DFT results

## a-SiO2 functionalized with OH at 4.1 groups/nm², Sb atom (in C2H5OSb; bonded to O, and to 2 O of the surface) of the adsorbed product of the step O-H* + O-Sb(OEt)2* → (O)2Sb(OEt)* + EtOH (earlier: Sb(OEt)3 binds at O-H and loses OEt as EtOH), coverage 0.69 per nm²
r2SCAN ΔSCF on r2SCAN+rVV10 geometries results
remark: not checked against measurements; one small patch, and a learned potential made the glass; the surface is metastable, as it has a lower form; the product may have lower forms
initial-state part of the Sb 3d5/2 shift (relative to Sb bonded to 3 O in gaseous Sb(OEt)3): 0.99 eV